{"compound": "Si2H6 on Ru(10-15) + 2.4 Me-amd/nm² precoverage", "system": "1.69 nm² cell, Me-amd: N,N'-dimethylacetamidinate", "method": "RPBE//rev-vdW-DF2", "remark": "the same calculation in rev-vdW-DF2 missed its lab check on clean surfaces; an adsorbate has partly split; an adsorbed state may be short-lived; it may split as it lands", "surface binding energy of the adsorbate, E_b (negative if bound) [eV]": -1.53}
{"compound": "H2O2/Ir(111) (methylcyclopentadienyl precoverage 1.9 nm⁻²)", "system": "surface cell area 1.61 nm²", "method": "optB88-vdW//rev-vdW-DF2", "remark": "the same calculation in rev-vdW-DF2 missed its lab check on clean surfaces", "surface binding energy of the adsorbate, E_b (negative if bound) [eV]": -0.73}
{"compound": "Si2H6* on Mo(110) with C5H5 preadsorbed at 2.3 nm⁻²", "system": "surface cell area 1.75 nm²", "method": "optB88-vdW//rev-vdW-DF2", "remark": "the same calculation in rev-vdW-DF2 missed its lab check on clean surfaces; an adsorbed state may be short-lived; it may split as it lands", "surface binding energy of the adsorbate, E_b (negative if bound) [eV]": -0.51}